Simulation summary

Ta2AlC (P63/mmc), F trapped at a vacancy of Al / r2SCAN (remark: not checked against measurements) / log₁₀ c<sub>v</sub> for 50% F trapping at 100 °C (c<sub>v</sub> in vacancies per host atom) -16.4 / log₁₀ c<sub>v</sub> for 50% F trapping at 400 °C (c<sub>v</sub> in vacancies per host atom) -9.5 / log₁₀ c<sub>v</sub> for 50% F trapping at 800 °C (c<sub>v</sub> in vacancies per host atom) -6.3